DFT results

## Mg3RhPt2 in P-3m1, (10-10) surface, 7.6 Å film
optPBE-vdW results
remark: doubtful: it includes the strain energy of another functional's geometry
E_surf: 1.8 J/m^2